First-principles data

4H-SiC / MEAM (force field) / energy relative to the R3m phase: 2.59 meV atom⁻¹